Crystal & System & Method & Shortest Co–C bond length (central atom to ligand) [angstrom] & Longest Co(center)–C(ligand) distance [angstrom] & Smallest angle subtended at cobalt by two bonded carbon atoms [°] & Largest carbon–cobalt–carbon bond angle [°] \\
\hline
gaseous Co(CF3)(CO)4⁻ & doublet, anion of: tetracarbonyl(trifluoromethyl)cobalt & ωB97X-D3(BJ) & 1.785 & 2.060 & 88 & 177 \\